DFT results

Al2 S1 Sn1 in I-42d, #122 by DFT-HSE06 => calculated E_gap 1.47 eV